DFT results

HISS predicts that an N vacancy in the near-interface region of a SiO2/Si3N4 heterostructure (0.7 Å into the a-Si3N4 from interface 1) (remark: one site in one model; a metastable level in HSE06; the same calculation in HSE06 missed its lab check) has a transition level above valence band of amorphous Si3N4 (0/-1) of 3.38 eV.